First-principles data

r²SCAN run on Pd5Mn2Mg in C2/m, monoclinic, Zn at the Pd position (next to 2 Mg, 4 Mn and 6 Pd), site fraction 1/20 finished: energy of substitution = 0.27 eV
mBEEF run on Li4SeO5 in C2/c, V substituting for Se, 1 in 4 (remark: doubtful: it includes the strain energy of another functional's geometry) finished: energy of substitution = -4.40 eV
MACE-MPA-0 (machine-learned potential) run on SnFe8Hf3 in Cm, monoclinic, Cu at the Fe position (site 2 of 4), site fraction 1/24 finished: energy of substitution = 0.65 eV
HSE06 run on Hg2CuBSe4 in I-4, tetragonal, Ga at the B position, site fraction 1/5 finished: energy of substitution = -1.52 eV
PBEsol run on SrHOCl in P6_3mc, hexagonal, Br at the Cl position, site fraction 1/8 finished: energy of substitution = 0.41 eV
PBEsol run on Ge2Sb2SeTe4 in Cm, monoclinic, Sn at the Sb position (next to 2 Se and 4 Te), site fraction 1/8 (remark: doubtful) finished: energy of substitution = -0.25 eV
MACE-MPA-0 (machine-learned potential) run on MoNbSe2Te2 in P-6m2, hexagonal, Sb at the Nb position, site fraction 1/4 (remark: doubtful: it includes the strain energy of another functional's geometry) finished: energy of substitution = 3.03 eV
r²SCAN run on Y2Au4ZnGa3 in C222, Ni substituting for Au (site 2 of 3), 1 in 12 finished: energy of substitution = 0.20 eV
r2SCAN+D3(BJ) run on tungstenite (WS2) in P6_3/mmc, hexagonal, Sn at the W position, site fraction 1/8 finished: energy of substitution = 5.37 eV
r2SCAN+D3(BJ)-ATM run on Rh2In2Sn in P4/mbm, Ge substituting for Sn, 1 in 6 finished: energy of substitution = 0.21 eV
SevenNet-l3i5 (machine-learned potential) run on Ta2O5 in Cmmm, orthorhombic, Y at the Ta position, site fraction 1/8 finished: energy of substitution = 2.88 eV
HSE06 run on MgCd2ZnO4 in C2/m, Hg substituting for Cd, 1 in 8 finished: energy of substitution = 2.12 eV
AM05 run on Pb7S3Se3Te in P1, triclinic, Bi at the Pb position (site 2 of 7), site fraction 1/14 (remark: doubtful: it includes the strain energy of another functional's geometry) finished: energy of substitution = 0.84 eV
r2SCAN+D3(BJ) run on wolframite-type TaScO4 in P2/c, monoclinic, As at the O position (next to 2 Sc and 1 Ta), site fraction 1/16 (remark: doubtful: it includes the strain energy of another functional's geometry) finished: energy of substitution = 8.58 eV
TM run on AlZnNb4C2 in P-6m2, hexagonal, W at the Nb position (site 1 of 2), site fraction 1/16 (remark: doubtful: it includes the strain energy of another functional's geometry) finished: energy of substitution = 1.03 eV
LDA run on Ti2Te3 in R-3, rhombohedral, P at the Te position, site fraction 1/18 (remark: doubtful: it includes the strain energy of another functional's geometry) finished: energy of substitution = 0.03 eV